crystal & space group & method & remark & magnetic moment [μB per atom] \\
\hline
cristobalite-type boron arsenate & I$\bar{4}$ & r2SCAN+rVV10 & - & 0.00 \\
tetragonal V$_2$BaSb$_2$ & I4/mmm & r2SCAN & the magnetic order is undecided & 1.20 \\
rhombohedral yttrium carbodiimide & R$\bar{3}$c & r2SCAN+rVV10 & - & 0.00 \\
YMn2Co2Ga2Ge2 & I4mm & r2SCAN & the magnetic order is undecided & 0.15 \\
tetragonal FeAgKF$_6$ & I$\bar{4}$ & r2SCAN+U & the magnetic order is undecided & 0.00 \\
monoclinic IrSnTeSe$_6$ & C2/m & r2SCAN+rVV10 & - & 0.00 \\
orthorhombic VIn$_2$AsSe$_6$ & Imma & r2SCAN+rVV10 & the magnetic order is undecided & 0.20 \\
FeCo2Pd & P4/mmm & r2SCAN & - & 1.75 \\
La2MoO5 & Pnma & r2SCAN & - & 0.00 \\
V2SiO4 & Fd-3m & r2SCAN+U & - & 0.00 \\
trigonal RuNpMgO$_6$ & P$\bar{3}$1c & r2SCAN & the magnetic order is undecided & 0.00 \\
tetragonal ordered Ba$_{0.5}$Sr$_{0.5}$NiO$_2$ & I4/mmm & r2SCAN & the magnetic order is undecided & 0.21 \\